MgSnN2 in I-42d was studied in LDA, where its directional harmonic mean hole mass ⟨1/m_h*⟩⁻¹ equals 0.353 m_0.

Within r2SCAN-L, LaLu3S4F4 in Imm2 is found to have a directional harmonic mean hole mass ⟨1/m_h*⟩⁻¹ of 0.584 m_0 and a mixing energy relative to LaSF and LuSF in the P63/mmc structure of 19.72 meV atom⁻¹.